formula & symmetry & system & method & remark & smallest-magnitude principal value of the ¹⁷O hyperfine tensor [MHz] & ¹⁷O principal hyperfine coupling constant (middle by magnitude) [MHz] & largest-magnitude principal value of the ¹⁷O hyperfine tensor [MHz] & core-polarization contribution to the ¹⁷O isotropic hyperfine coupling constant [MHz] \\
\hline
α-aluminium oxide & R-3c, rhombohedral & native Al interstitial (Al$_{i}$), charge -2, spin 1/2, about C3 symmetry, nucleus: O with 4 Al at 1.83 to 2.00 Å, 2.75 Å from the atom with the most spin, mean of 3 alike & HSE06 & the state is in doubt & -1.77 & -1.97 & -3.72 & 0.41 \\
alpha-quartz SiO2 & P3221 & F on O's site next to a vacancy of O, charge 0, spin 1/2, about C1 symmetry, nucleus: O with 2 Si at 1.62 to 1.65 Å, 1.65 Å from the atom with the most spin, the higher in isotropic coupling's size of 2 such & HSE06 & - & -2.41 & -3.33 & -30.8 & 7.16 \\
m-zirconium oxide & - & vacancy-vacancy pair (Va$_{O}$–Va$_{O}$), charge -1, spin 1/2, on the O site with 4 Zr at a mean 2.21 Å and the O site with 4 Zr at a mean 2.21 Å, about Ci symmetry, nucleus: O with 3 Zr at 2.05 to 2.13 Å, 3.66 Å from the atom with the most spin, mean of 2 alike & HSE06 & - & -1.80 & -1.96 & -6.44 & 0.97 \\
o-hafnium dioxide & Pca2$_1$, orthorhombic & Si substituting for Hf (Si$_{Hf}$), charge -1, spin 1/2, about C1 symmetry, nucleus: O with 1 Si at 1.68 Å and 2 Hf at 2.17 to 2.22 Å, 1.68 Å from the atom with the most spin & HSE06 & the electron may be partly the host's own & -57.2 & -58.1 & -89.7 & 7.43 \\
HfZrO4 & Pc & N on O's site next to a vacancy of O, polar orthorhombic phase, Hf and Zr in alternate (001) planes, charge 0, spin 1/2, on the O site with 1 Hf and 2 Zr at a mean 2.11 Å and the O site with 2 Hf and 2 Zr at a mean 2.19 Å, about C1 symmetry, nucleus: O with 2 Zr at 2.06 to 2.13 Å and 1 Hf at 2.14 Å, 2.13 Å from the atom with the most spin & HSE06 & - & -4.70 & -4.86 & -13.9 & 2.09 \\
beta-Ga2O3 & C2/m & Cu on Ga's site, charge -1, spin 1/2, on the Ga site with 6 O at a mean 2.00 Å, about C1 symmetry, nucleus: O with 3 Ga at 1.84 to 2.02 Å and 1 Cu at 2.21 Å, 2.21 Å from the atom with the most spin & HSE06 & - & -6.94 & -7.00 & -19.5 & 2.83 \\
InGaZnO4 & P2/m & Al on Zn's site next to N on O's site, Ga and Zn ordered in rows, charge +1, spin 1/2, on the O site with 2 Ga and 2 Zn at a mean 2.03 Å, about Cs symmetry, nucleus: O with 2 Ga at 1.92 Å, 1 Zn at 2.03 Å and 1 Al at 2.22 Å, 2.79 Å from the atom with the most spin & HSE06 & - & -11.0 & -11.0 & -24.4 & 3.33 \\